Calculations on a Zn atom (neighbours O at 1.91, 1.96, 2.01 and 2.17 Å; nearest metal Zn at 2.94 Å; 3.06 Å from the defect) at interstitial H (charge 0; as H on metal; nearest metals Zn at 1.7 Å, Zn at 1.8 Å, Zn at 3.1 Å, Zn at 3.3 Å and Ga at 3.3 Å) in a-GaZnO (Ga:Zn = 1:5) with LAK on r²SCAN geometries (remark: a learned potential made the glass; the structure isn't a minimum in HSE06; this form is never the stable one in HSE06) yield a s-orbital spin population in the atom's PAW sphere of -0.001 electrons, a p-electron spin moment of the atom within its PAW sphere of -0.002 electrons and a d-orbital spin population in the atom's PAW sphere of 0.005 electrons.
Calculations on random substitution of tantalum by aluminum in cubic Ta (tantalum) in Im-3m (c = 6.0/100 per lattice site) with r²SCAN on PBEsol geometries yield a rough proportion of the projected density of states (PDOS) at the Fermi energy due to tantalum of 100 % and a rough proportion of the projected density of states (PDOS) at the Fermi energy due to aluminum of 0.0 %.
With B2GP-PLYP-D3(BJ)//ωB97X-D3(BJ), we obtain for the gas-phase ion-pair formation e⁻ + SiHEt → SiEt⁺ + H⁻ + e⁻ (remark: not checked against measurements) a thermochemical threshold at 0 K of 9.34 eV.
With transition-state theory on rev-vdW-DF2//r²SCAN+rVV10, we obtain for the reaction Ta(NtBu)(NMe2)3 → C10H26N4Ta* + H* (by C-H scission; Ta(NtBu)(NMe2)3 = (tert-butylimido)tris(dimethylamido)tantalum) on clean Mo(110) surface (A = 1.12 nm², P = 10 Pa) (remark: this method missed its lab check on sticking probabilities; crowded by its periodic images; with estimated vibrations) a log10 of net reaction events per site per second at 150 °C, disregarding competing reactions of 4.1, a log10 of net reaction events per site per second at 250 °C, disregarding competing reactions of 4.1, a log10 of net reaction events per site per second at 350 °C, disregarding competing reactions of 4.0 and a log10 of net reaction events per site per second at 450 °C, disregarding competing reactions of 4.0.
Calculations on gaseous dmae (name: 2-dimethylaminoethoxyl radical) with binary-encounter-Bethe (BEB) theory on Hartree-Fock orbitals with an ωB97M-V threshold (remark: not checked against measurements) yield a total cross section for ionization by electron impact at 70 eV of 13.5 Å², a total cross section for ionization by electron impact at 100 eV of 13.4 Å², a total cross section for ionization by electron impact at 200 eV of 11.0 Å², a total cross section for ionization by electron impact at 500 eV of 6.57 Å² and a total cross section for ionization by electron impact at 1000 eV of 4.01 Å².
With PBEsol ΔSCF on r²SCAN geometries, we obtain for the Ti_W defect in 2H-tungsten disulfide (2H polytype, at the measured lattice, charge -2, atom: W with 6 S at 2.40 Å, 3.2 Å from the defect) (remark: such values missed their lab check, which had only other elements) a W 4f core-level shift relative to the perfect crystal of -1.00 eV.
With CCSD(T)//ωB97X-D3(BJ), we obtain for the gas-phase dissociative electron attachment e⁻ + IrBr2 → IrBr⁻ + Br (remark: not checked against measurements; a ground state's spin is unsure) a thermochemical threshold at 0 K of 1.36 eV.
With PBEsol + Landauer transport, we obtain for the Σ49 (9-14)[11-2] symmetric tilt grain boundary in bcc W (remark: the same calculation in r2SCAN missed its lab check) a specific resistance of 1.51 fΩ m², a mean reflection coefficient for electrons of 58.6 % and a Landauer conductance per unit area of 0.3887 ×10¹⁵ S/m².
With r²SCAN+rVV10, we obtain for an S atom (bonded to C, and to Al and Ni of the surface) of intact adsorbed COS on clean (110) surface of NiAl (at a coverage of 1.08/nm²) (remark: at best metastable, as a reacted form is lower) a bond distance R(S–C) of 1.78 Å, a r(S_ads–Al_surf) of 2.35 Å, a r(S_ads–Ni_surf) of 2.36 Å and a z coordinate relative to the highest non-hydrogen atom of the slab without adsorbate of 1.9 Å.
With DD-RSH-CAM, we obtain for the N_i defect in hexagonal cadmium selenide (remark: a lower state may be missing; spin-orbit coupling matters here, and is left out; this method missed its lab check) a transition level ε(+/0) measured from the VBM of 1.22 eV and a transition level ε(+/0) measured down from the CBM of 0.88 eV.
With optB88-vdW//r²SCAN+rVV10, we obtain for the reaction imidazole → N2C3H3* + H* (by N-H scission, opening one of the surface's Si-O bonds) on amorphous SiO2 with 4.1 OH per 100 Å² of surface (in-plane cell area 1.45 nm²) (remark: r2SCAN+rVV10 missed its lab check on barriers; one patch of a glass that a learned potential made; the slab has a lower form) an activation barrier from the adsorbed state of 2.28 eV and a saddle-point energy relative to the isolated reactants of 0.84 eV.
With r²SCAN+rVV10, we obtain for tricarbonyl(trimethylenemethane)ruthenium adsorbed on a full inhibitor layer of acetylacetone (enol) (bound by Hacac + NH2* → C5H7O2* + NH3; 3.4 per nm²), less one molecule per cell, on NH2/NH-terminated amorphous Si3N4 (4.3 NH2/nm², 4.3 NH/nm²) (in-plane cell area 1.16 nm²) (remark: not checked against measurements; one patch of a glass that a learned potential made; the slab has a lower form) a molecular adsorption energy (negative if bound) of -0.66 eV.
Calculations on [Ce(SO4)2(OH)(H2O)5]2- in aqueous media (dodecahedral, doublet, ligand bound by 2 sulfuryl O; ligand, in any protonation state: sulfate) with B3LYP-D4/C-PCM with no outer waters yield a shortest bond length from Ce to the ligand's sulfuryl O of 2.516 Å, a longest bond length from Ce to the ligand's sulfuryl O of 2.535 Å, a Ce–O_OH distance of 2.275 Å, a shortest Ce–O_w bond distance of 2.592 Å and a Ce–H2O bond length (max) of 2.702 Å.
With HSE06 ΔSCF on r²SCAN geometries, we obtain for the B_N defect in cubic BN (boron nitride) in F-43m (charge -2, atom: B with 4 B at 1.58 Å, part of the defect) (remark: such values missed their lab check, which had only other elements) a B 1s core-level shift relative to the perfect crystal of -10.20 eV.
Calculations on the gas-phase reaction TiEt3 → TiEt2 + Et with CCSD(T)//PBE0-D3(BJ) yield a BDE at 298 K of 254.3 kJ/mol.
With scalar-relativistic LDA, we obtain for the hydrogen–strontium neutral-atom pair in isolation (lowest potential curve found, separated-atom asymptote set to zero) (remark: not checked against measurements) an interatomic potential energy U(r) at r = 0.6 Å of 65.03 eV, an interatomic potential energy U(r) at r = 0.7 Å of 40.46 eV, an interatomic potential energy U(r) at r = 0.8 Å of 26.15 eV, an interatomic potential energy U(r) at r = 0.9 Å of 17.17 eV, an interatomic potential energy U(r) at r = 1 Å of 11.29 eV and an interatomic potential energy U(r) at r = 1.1 Å of 7.318 eV.
With HSE06, we obtain for interstitial Hf in monoclinic HfO2 in P21/c (in its lowest form at each charge) (remark: it may have changed its form; not checked against measurements) a strain-induced shift in formation energy under +2% in-plane biaxial strain on (001), q = +2, E_F = E_VBM of -448 meV.
With optB88-vdW//rev-vdW-DF2, we obtain for Al(CH3)2I adsorbed on the Cu (111) facet (remark: the same calculation in rev-vdW-DF2 missed its lab check) an adsorbate binding energy (negative = attractive) of -1.67 eV and an E_f (vs. Al(s), CH4(g), HI(g), H2(g)) of -1.60 eV.
With PBE0-D3(BJ), we obtain for the gas-phase reaction Si(CH3)3(N(CH3)2) → SiH(CH3)3 + CH3NCH2 an abs(ν_imag) at the TS of 652 cm⁻¹, a length of the breaking C-H bond in the transition state of 1.446 Å, a length of the breaking Si-N bond in the transition state of 2.251 Å and a d(Si–H) at the transition state for the incipient bond of 1.656 Å.
With rev-vdW-DF2//r²SCAN+rVV10, we obtain for MoCl5 adsorbed on a full inhibitor layer of (dimethylamino)trimethylsilane (bound by SiMe3(NMe2) → SiC5H14N* + ½ H2; 1.8 per nm²), less one molecule per cell, on clean Pt(111) surface (in-plane cell area 1.67 nm²) (remark: not checked against measurements; its electronic state is in doubt) a molecular adsorption energy (negative if bound) of -3.01 eV.
Calculations on the surface reaction SiFI2* → SiI2* + F* on the Si-terminated MnP-type RhSi(011) surface (axes b < a < c) with optB88-vdW//rev-vdW-DF2 (remark: the same calculation in rev-vdW-DF2 missed its lab check; a lower path, on which other bonds change too, may exist) yield an E_TS − E_IS, with the adsorbed reactant as initial state of 0.55 eV.
Calculations on the Ni_Ti defect in rutile titanium dioxide in P4_2/mnm with r²SCAN with HSE06 band edges (remark: less sure for a partly filled d or f shell; the host's gap is unsure; this method missed its lab check) yield a transition level ε(0/−) measured from the VBM of 1.01 eV, a transition level ε(0/−) measured down from the CBM of 2.37 eV, a transition level ε(−/2−) measured from the VBM of 1.26 eV and a transition level ε(−/2−) measured down from the CBM of 2.11 eV.
With PBEsol (partly with r²SCAN force constants) + T-matrix and Boltzmann transport, we obtain for the Pb_C defect in 3C-silicon carbide in F-43m (defect conc. 1E20/cm³, charge 0) (remark: the same calculation in r2SCAN missed its lab check) a κ_lat(200 K) of 165 W/m·K, a κ_lat(400 K) of 121 W/m·K and a κ_lat(600 K) of 94.6 W/m·K.
With RPBE, we obtain for the Σ39 (111) twist grain boundary in fcc Ir (remark: the same calculation in r2SCAN missed its lab check) a grain-boundary energy, γ_GB of 0.828 J/m².
Calculations on a TiO2/SnO2 superlattice (rutile phase, (001) stacking) (1 and 1 cation planes in turn, stress-free, space group Cmm2, the ideal rutile cell's axes a ≤ b, single domain at 0 K and fixed strain) with PBEsol (remark: the same calculation in r2SCAN+rVV10 missed its lab check; undoped rutile TiO2 comes out much too soft) yield a lowest principal static dielectric constant of 19.5, an intermediate principal component of the diagonalized static dielectric tensor of 25.7 and a highest principal value of the static permittivity tensor of 42.4.
With PBE0-D3(BJ)//ωB97X-D3(BJ), we obtain for the In⁻ + SH channel in DEA to In(SH) in the gas phase (remark: not checked against measurements; an atom's spin-orbit lowering may be too small) a thermochemical threshold at 0 K of 2.82 eV.
Calculations on the V_Si–Ga_Si center in diamond cubic silicon in Fd-3m (charge 0, spin 1/2, about Cs symmetry, nucleus: Si with 4 Si at 2.36 Å, 5.91 Å from the atom with the most spin, mean of 2 alike) with HSE06 (remark: the isotropic part lacks core polarization) yield an isotropic HFCC of ²⁹Si of -11.1 MHz and a b(²⁹Si) (A∥ = a + 2b) of -1.96 MHz.
Calculations on the gas-phase reaction InH3(NHMe2) → InH3 + HNMe2 with a collision-limit estimate on r²SCAN-D4//PBE0-D3(BJ) (remark: not checked against measurements) yield a maximum possible log10 k∞ at 200 °C, k∞ in s⁻¹ of 7.0, a maximum possible log10 k∞ at 300 °C, k∞ in s⁻¹ of 8.7 and a maximum possible log10 k∞ at 400 °C, k∞ in s⁻¹ of 9.9.
With ωB97X-D3(BJ), we obtain for gaseous Ti(iPr)Cl3⁺ (doublet, cation of: trichloro(isopropyl)titanium) a zero-point vibrational energy of 2.595 eV.
With PBE0-D3(BJ)//ωB97X-D3(BJ), we obtain for the gas-phase dissociative ionization e⁻ + MoF2(NH2) → MoF2⁺ + NH2 + 2 e⁻ (remark: not checked against measurements) a thermochemical threshold at 0 K of 12.49 eV.
Calculations on the reaction CH2CH* + O* → C2H2* + OH* on Ru(10-15) with rev-vdW-DF2 (remark: not checked against measurements) yield a Δ_rE for separately adsorbed species of -0.22 eV.
Calculations on the gas-phase dissociative ionization e⁻ + CF2ClI → CF2I + Cl⁺ + 2 e⁻ with r²SCAN-D4//ωB97X-D3(BJ) yield a thermochemical threshold at 0 K of 16.26 eV.